With r2SCAN, we obtain for H_i near the a-HfO₂/a-In₂O₃ interface (within amorphous In₂O₃, 4.9 Å off interface 1, attached to 1 O in charge state q = +1, to 1 In in charge state q = -1) (remark: one site in one model; shallow levels aren't counted) a lowest-formation-energy charge state across the whole amorphous In₂O₃ band gap of 1 e.